{"formula": "Ag4AsPSe6", "sg": "Cm, No. 8", "xc": "r2SCAN meta-GGA", "G-modulus [GPa]": 13, "E-modulus [GPa]": 35}
{"formula": "Sn5SiO3", "sg": "P21, No. 4", "xc": "r2SCAN meta-GGA", "G-modulus [GPa]": 24, "E-modulus [GPa]": 59}
{"formula": "CuIrO2", "sg": "R-3m", "xc": "r2SCAN meta-GGA", "G-modulus [GPa]": 44, "E-modulus [GPa]": 124}
{"formula": "Ag2MgGeTe4", "sg": "R-3m, No. 166", "xc": "r2SCAN+rVV10", "G-modulus [GPa]": 20, "E-modulus [GPa]": 54}